DFT results

PtZnLa2O6 [C2/m, #12] by r²SCAN -> average volume per atom 13 A^3/atom
TlCaScBr6 [P-31c] by r2SCAN+rVV10 -> average volume per atom 34 A^3/atom